Crystal, Symmetry, Theory, Result
Th₈C, Fm3̄m, DFT (r2SCAN), density 11.64 g/cm³; cohesive energy 6.19 eV/atom
CsPt2Te3, R-3m, r2SCAN+rVV10, density 7.73 g/cm³; energy above competing phases -36 meV/atom; cohesive energy 4.10 eV/atom